crystal, symmetry, theory, volume per atom [A^3/atom]
orthorhombic LaNb2O6, "Pmma, No. 51", r2SCANh, 14